formula; symmetry; system; functional; remark; electron affinity [eV]; expt.
(010) monoclinic Cd5S2SeTe2 surface; Cm, #8; 4.3 Å thick film; HISS+SOC; -; 3.27; -
(100) orthorhombic BaCaCdAsBi surface; Cmc2_1, #36; 4.6 Å thick film; hybrid DFT (HSE06); -; 1.88; -
(11-20) hexagonal FrZnBi surface; P-6m2, #187; 9.4 Å thick film; DFT-PBEsol; -; 2.76; -
(010) orthorhombic KAuSe surface; Cmcm, #63; 12.2 Å thick film; HSEsol; -; 2.18; -
(100) tetragonal Cd2ZnSeTe2 surface; I-4m2, #119; 8.8 Å thick film; HSEsol; -; 3.75; -
(010) orthorhombic ordered Mg0.5Cd0.5S surface; Pmmn, #59; 10.6 Å thick film; DFT (r2SCAN); -; 3.64; -
(11-20) rhombohedral Sc2SiS surface; R-3m, #166; 3.7 Å thick film; DFT (LDA); -; 4.23; -
triclinic Bi4Sb2S2Te7; P1, #1; 2D form, 1-layer-thick film; DFT (LDA); doubtful; 4.92; -
Sr2BeP2; Cmc21; (100) surface, 5.9 Å film; hybrid DFT (HSE06); -; 2.62; -
monoclinic AsS2; C2, #5; 2D form, 2-layer stack; r2SCAN+D3(BJ)-ATM; doubtful: the cells may differ in a second way, such as a distortion that only some of them made, so their differences needn't come from the stated change; 3.56; -
(001) monoclinic Y2O3 surface; C2/m, #12; 14.0 Å thick film; HISS; -; 1.20; Y2O3 (Ia-3): electron affinity 1.84 eV
(001) triclinic KHSe3 surface; P-1, #2; 18.9 Å thick film; DFT-PBEsol; -; 3.96; -
HfS2; -; titanium-for-hafnium substitution (Ti_Hf) in a sheet, x_Ti = 11.1%; vdW-DF2; -; 5.62; -
LiInI4O12; -; tin-for-iodine substitution (Sn_I) (site 2 of 2) in a sheet, sublattice concentration 1/8; r2SCAN+D3(BJ)-ATM; doubtful; 6.03; -
LaCO; C2/m; (010) surface, 4.0 Å film; DFT-PBEsol; -; 1.45; -
(11-20) hexagonal Li2Ba2PSb surface; P-6m2, #187; 9.4 Å thick film; DFT (LDA); -; 2.39; -
NiCuF6; R-3; (11-20) surface, 12.2 Å film; r2SCAN+rVV10; doubtful: the run may have ended in a false, metastable or unconverged electronic or spin state; 9.02; -
(100) tetragonal Fr2NbSeBr5 surface; I4mm, #107; 3.8 Å thick film; DFT (r2SCAN); -; 4.35; -
(11-20) rhombohedral Cd3Zn2Se2Te3 surface; R3m, #160; 4.4 Å thick film; DFT-PBEsol; -; 3.49; -
(11-20) trigonal RbK3Na2As2 surface; P3m1, #156; 13.3 Å thick film; HLE16; -; 2.19; -
(110) orthorhombic CuMoO4 surface; Cmcm, #63; 9.6 Å thick film; hybrid DFT (HSE06); doubtful; 4.04; -
Cd3ZnS3Te; Cm; (010) surface, 6.2 Å film; DFT (r2SCAN); -; 3.70; -
(100) tetragonal Fr2RbNbTe4 surface; I-42m, #121; 13.8 Å thick film; DFT (r2SCAN); doubtful: the cells may differ in a second way, such as a distortion that only some of them made, so their differences needn't come from the stated change; 3.60; -
Cd3S2Te; Imm2; (010) surface, 6.4 Å film; r2SCAN+D3(BJ)-ATM+SOC; -; 3.83; -
K3BiO4; P-1; (100) surface, 12.1 Å film; HISS+SOC; -; 2.45; -
(11-20) trigonal Li2Nb2Se3S surface; P3m1, #156; 8.6 Å thick film; HISS; -; 4.37; -
CsRb4I5; R-3m; (11-20) surface, 5.2 Å film; hybrid DFT (HSE06); -; 1.50; -
(001) cubic SrAuP surface; P2_13, #198; 9.8 Å thick film; DFT (r2SCAN); -; 3.47; -
(100) monoclinic PdAgO2 surface; C2/m, #12; 11.5 Å thick film; hybrid DFT (HSE06); -; 3.39; -
(11-20) trigonal Zn3S2Te surface; P3m1, #156; 4.0 Å thick film; hybrid DFT (HSE06); -; 2.78; -
HgZn3STe3; Amm2; (010) surface, 21.2 Å film; mBEEF; -; 5.10; -
(001) tetragonal ordered Ge0.8Si0.2 surface; I4_1/amd, #141; slab thickness 14.0 Å, H-passivated; r2SCAN+rVV10+SOC; -; 3.62; -